First-principles data

With RPBE//r2SCAN+rVV10, we obtain for the reaction Hf(NMe2)* + F* + HNMe2(g) → Hf(NMe2)2* + HF(g) at a top Hf atom (originally bonded to 6 F) on a-HfF₄ (lateral cell area of 1.39 nm²) (remark: not checked against measurements; one site of one small amorphous model) an energy of reaction for ligand uptake of 1.74 eV.